Crystal & Space group & Case & Method & Remark & E$_f$ [eV] \\
\hline
YCuZnAl$_2$ & I4mm, No. 107 & neutral Al-on-Y antisite, 25-atom supercell, elemental reference states & TM & doubtful: it includes the strain energy of another functional's geometry & 3.43 \\